Computed values

* Ag3AuTeSe (Cm): r2SCAN+rVV10 (remark: doubtful: it includes the strain energy of another functional's geometry) enthalpy of mixing ΔH_mix from the P4mm end members Ag4TeSe and Au4TeSe -19.54 meV per atom